{"formula": "Ti2V2Ir", "sg": "I4/mmm", "xc": "GGA-PBEsol", "bulk modulus K [GPa]": 197}
{"formula": "SrPbAlNbO6", "sg": "F-43m", "xc": "GGA-PBEsol", "ε∞ (isotropic average)": 5.752, "mean κ_lat (T = 300 K) [W/mK]": 3.936, "isotopically pure lattice thermal conductivity κ_pure at 300 K, averaged over x, y and z [W/mK]": 3.940, "polarization-averaged long-wavelength refractive index": 2.398, "Δn (ne − no)": 0.000}
{"formula": "K2ZnZrS4", "sg": "P2/m", "xc": "LDA", "polycrystalline transverse sound velocity [km/s]": 2.674, "elastic-constant Debye temperature TD [K]": 320.8}
{"formula": "CrB-type vanadium monoboride", "xc": "GGA-PBEsol", "density of electronic states g(E) within roughly 0.2 eV on either side of the Fermi level [states/eV per atom]": 0.298, "average electron speed at the Fermi level [10⁵ m/s]": 4.061, "G_VRH [GPa]": 246.0, "VRH Young's modulus [GPa]": 574.8, "ν (Hill average)": 0.168, "speed of sound (longitudinal, polycrystalline) [km/s]": 10.33}
{"formula": "BaSrMgMoO6", "sg": "F-43m", "xc": "AM05", "lowest zone-center optical phonon frequency (negative if imaginary) [cm⁻¹]": -56.72, "ε∞ (isotropic average)": 4.862, "polarization-averaged long-wavelength refractive index": 2.205, "Δn (ne − no)": 0.000}
{"formula": "Sc2HfO5", "sg": "C2/c", "case": "on the lattice of Lu2HfO5", "xc": "GGA-PBEsol", "lowest zone-center optical phonon frequency (negative if imaginary) [cm⁻¹]": 86.83, "ε∞ (isotropic average)": 4.644, "polarization-averaged long-wavelength refractive index": 2.155}
{"formula": "CaZn2Al2", "sg": "P4/mmm", "xc": "GGA-PBEsol", "lowest zone-center optical phonon frequency (negative if imaginary) [cm⁻¹]": 131.4, "phonon-induced electrical resistivity parallel to the basal plane at 300 K [μΩ-cm]": 7.756, "c-axis electron-phonon resistivity at 300 K [μΩ-cm]": 11.66, "λ": 0.298, "mean free path of electrons at 300 K [nm]": 15.70}
{"formula": "CoPdNi4", "sg": "Cmmm", "xc": "EAM (force field)", "lowest zone-center optical phonon frequency (negative if imaginary) [cm⁻¹]": 146.9}
{"formula": "GaBP2", "sg": "P-4m2", "case": "-0.8% uniaxial strain along [100]", "xc": "r²SCAN", "cell parameter along the c axis [Å]": 5.155, "ρ [g/cc]": 3.801, "average distance from each atom to its closest neighbor [Å]": 2.107, "shortest P nearest-neighbour distance [Å]": 2.043, "maximum first-shell bond length around phosphorus [Å]": 2.292, "mean lateral strain ε_lat [%]": 0.130}
{"formula": "Pb2TiF8", "sg": "C2/m", "xc": "LDA", "hole effective mass (harmonic mean over directions) [m0]": 1.059, "G_VRH [GPa]": 17.81, "VRH Young's modulus [GPa]": 49.84, "ν (Hill average)": 0.399}
{"formula": "CsClF6", "sg": "R-3m", "case": "+2% strain along the [11-20] axis, no transverse cell relaxation", "xc": "r²SCAN", "calculated direct band gap [eV]": 3.635}
{"formula": "ZrV4W", "sg": "F-43m", "xc": "optB88-vdW", "atomic volume [Å3/atom]": 15}
{"formula": "In2Ga2AsBi3", "sg": "Pmm2", "case": "cell parameters taken from In2Ga2AsSb3", "xc": "GGA-PBEsol", "density of electronic states g(E) within roughly 0.2 eV on either side of the Fermi level [states/eV per atom]": 0.095}
{"formula": "BeZnSn2Sb3P", "sg": "P1", "xc": "PET-OMat-S (machine-learned potential)", "G_VRH [GPa]": 27.91, "VRH Young's modulus [GPa]": 70.04, "ν (Hill average)": 0.255, "speed of sound (longitudinal, polycrystalline) [km/s]": 4.029, "polycrystalline transverse sound velocity [km/s]": 2.311, "elastic-constant Debye temperature TD [K]": 251.3}
{"formula": "Ba3PbSn2O9", "sg": "P-3m1", "xc": "GGA-PBEsol", "bulk modulus K [GPa]": 137}
{"formula": "Ga5Al2SbAs6", "sg": "R3m", "case": "+3% strain along the [11-20] axis, no transverse cell relaxation", "xc": "r²SCAN", "strain energy per atom [meV/atom]": 8.475, "uniaxial normal stress (compression negative) [GPa]": 3.699}